crystal, symmetry, case, method, vibrational energy ħω of C in the fixed host (lower of two modes across the path) [meV], vibrational energy ħω of C in the fixed host (higher of two modes across the path) [meV]
TaN, P-6m2, "C migration by the interstitial mechanism, at rest C takes a site of N and pushes that atom out, at the highest saddle for diffusion in three dimensions, C next to 3 Ta and 3 N", DFT-r2SCAN, 85, 85